Computed values

compound	theory	remark	result
AgNb₀.₇₅Sb₀.₂₅O₃–SrTiO₃ heterointerface, (001) orientation, at the in-plane lattice constant of PbTiO₃	a dielectric-dependent hybrid + spin-orbit coupling	this method failed a lab check: barrier for electrons	electron barrier from the first layer into the second 0.597 eV
In₀.₆₂₅Al₀.₃₇₅As₀.₆₂₅Sb₀.₃₇₅–In₀.₀₆₂₅Ga₀.₉₃₇₅As₀.₀₆₂₅Sb₀.₉₃₇₅ heterointerface, (001) orientation, at the in-plane lattice constant of GaSb	HSE06 + spin-orbit coupling	-	electron barrier from the first layer into the second 0.156 eV; hole barrier from the first layer into the second -0.481 eV; calculated first layer's gap 0.775 eV; calculated second layer's gap 0.451 eV
Si₀.₇₅Ge₀.₁₂₅Sn₀.₁₂₅–Si heterointerface, (110) orientation, at the in-plane lattice constant of Si	HSE06 + spin-orbit coupling	-	electron barrier from the first layer into the second 0.226 eV; hole barrier from the first layer into the second 0.624 eV; calculated first layer's gap 0.273 eV; calculated second layer's gap 1.123 eV
InAs–Al₀.₇₅Ga₀.₂₅Sb heterointerface, (001) orientation, at the in-plane lattice constant of InAs	HSE06 + spin-orbit coupling	-	electron barrier from the first layer into the second 1.351 eV; hole barrier from the first layer into the second -0.337 eV; calculated first layer's gap 0.300 eV; calculated second layer's gap 1.313 eV
In₀.₀₆₂₅Ga₀.₉₃₇₅As–In₀.₁₈₇₅Al₀.₈₁₂₅As heterointerface, (001) orientation, at the in-plane lattice constant of In₀.₂₅Ga₀.₇₅As	HSE06 + spin-orbit coupling	-	electron barrier from the first layer into the second 0.461 eV; hole barrier from the first layer into the second 0.513 eV; calculated first layer's gap 0.973 eV; calculated second layer's gap 1.947 eV
Al₀.₃₇₅Ga₀.₆₂₅N–Al₀.₇₅Ga₀.₂₅N heterointerface, (0001) orientation, at the in-plane lattice constant of Al₀.₅₆₂₅Ga₀.₄₃₇₅N	HSE06 + spin-orbit coupling	-	electron barrier from the first layer into the second 0.505 eV; calculated first layer's gap 4.073 eV; calculated second layer's gap 4.826 eV
BaZr₀.₇₅Hf₀.₂₅O₃–Sr₀.₅Pb₀.₅HfO₃ heterointerface, (001) orientation, at the in-plane lattice constant of BaZr₀.₇₅Hf₀.₂₅O₃	a dielectric-dependent hybrid + spin-orbit coupling	this method failed a lab check: barrier for electrons	electron barrier from the first layer into the second 0.073 eV
GaAs/Al0.75Ga0.25As0.8125P0.1875 on GaAs(001)	HSE06 + spin-orbit coupling	-	electron barrier from the first layer into the second 0.130 eV; hole barrier from the first layer into the second 0.506 eV; calculated first layer's gap 1.304 eV; calculated second layer's gap 1.941 eV